Computed values

Task: estimate the PBEsol result for LiNaNbO6Ta in R3, rhombohedral.
Answer: energy of mixing from NaLiNb2O6 and NaLiTa2O6 in the R3 structure 1.171 meV/atom